First-principles data

DFT (r2SCAN) run on amorphous phase of InGaZnO4 (3 K/ps quench), O atom (bonded to 2 In, 1 Ga and 1 Zn; 3.70 Å from the defect) at an O vacancy holding one H (charge -1; as H on metal; the missing O was bonded to 1 In, 1 Ga and 2 Zn; nearest metals Ga at 1.7 Å, Zn at 1.9 Å, In at 2.4 Å, Zn at 2.5 Å and Ga at 3.5 Å) (remark: such values missed their lab check; a learned potential made the glass; it may ionize in a larger cell; metals trap two of the electrons, and in HSE06 such forms are almost never as stable as charge +1) finished: NQCC C_Q for ¹⁷O = -2.57 MHz, EFG asymmetry parameter η = 0.84
r²SCAN with semicore states run on amorphous indium gallium zinc oxide with an atomic ratio of In:Ga:Zn = 3:1:2, O atom (bonded to 2 In and 1 Ga at 1.90 to 2.20 Å), pristine structure from quench run 2 (remark: such values missed their lab check; a learned potential made the glass) finished: NQCC C_Q for ¹⁷O = 5.11 MHz
DFT (r2SCAN) run on amorphous indium gallium zinc oxide with an atomic ratio of In:Ga:Zn = 1:1:2, O atom (bonded to 1 In, 1 Ga and 2 Zn; 3.07 Å from the defect) at interstitial H (charge +1; as a hydroxyl; nearest metals Ga at 2.4 Å, Zn at 2.6 Å, Zn at 2.8 Å, Ga at 2.8 Å and In at 3.0 Å) (remark: such values missed their lab check; a learned potential made the glass) finished: NQCC C_Q for ¹⁷O = -2.95 MHz, EFG asymmetry parameter η = 0.84
HSE06 on r²SCAN geometries run on amorphous In-Ga-Zn oxide (In:Ga:Zn = 1:3:2), O atom (bonded to 1 In and 2 Ga; 2.41 Å from the defect) at an O vacancy holding one H (charge +1; as H on metal; the missing O was bonded to 1 In, 1 Ga and 1 Zn; nearest metals Zn at 1.7 Å, Ga at 2.0 Å, In at 2.6 Å, Ga at 3.1 Å and Ga at 3.2 Å) (remark: such values missed their lab check; a learned potential made the glass) finished: NQCC C_Q for ¹⁷O = 5.39 MHz
HSE06 on r²SCAN geometries run on Ga-Zn-O in the amorphous phase (Ga:Zn at. ratio 1:1), O atom (bonded to 2 Ga and 1 Zn at 1.87 to 1.96 Å), pristine structure from quench run 2 (remark: such values missed their lab check; a learned potential made the glass) finished: NQCC C_Q for ¹⁷O = 4.99 MHz
LAK on r²SCAN geometries run on amorphous indium gallium zinc oxide with an atomic ratio of In:Ga:Zn = 5:1:6, O atom (bonded to 2 In and 2 Zn; 3.31 Å from the defect) at interstitial H (charge +1; as a hydroxyl; nearest metals In at 2.5 Å, In at 2.7 Å, In at 2.7 Å, Zn at 2.8 Å and Zn at 3.0 Å) (remark: such values missed their lab check; a learned potential made the glass; the sign means little, as η is near 1) finished: NQCC C_Q for ¹⁷O = -1.89 MHz
HSE06 on r²SCAN geometries run on amorphous indium gallium zinc oxide with an atomic ratio of In:Ga:Zn = 3:1:1, O atom (neighbours In at 2.10 Å (which has 5 O), In at 2.12 Å (6 O), In at 2.12 Å (5 O); 2.23 Å from the defect) at an O vacancy (charge +2; the missing O was bonded to 3 In; nearest metals In at 2.2 Å, In at 2.2 Å, In at 2.7 Å, In at 3.4 Å and In at 3.6 Å) (remark: such values missed their lab check; a learned potential made the glass; includes a lasting rearrangement of the glass) finished: NQCC C_Q for ¹⁷O = 5.73 MHz, EFG asymmetry parameter η = 0.25
DFT (r2SCAN) run on amorphous indium gallium zinc oxide with an atomic ratio of In:Ga:Zn = 5:1:3, O atom (bonded to 3 In; 3.15 Å from the defect) at interstitial H (charge +1; as a hydroxyl; nearest metals In at 2.6 Å, Zn at 2.6 Å, In at 2.6 Å, In at 2.6 Å and In at 2.7 Å) (remark: such values missed their lab check; a learned potential made the glass) finished: NQCC C_Q for ¹⁷O = -2.73 MHz, EFG asymmetry parameter η = 0.83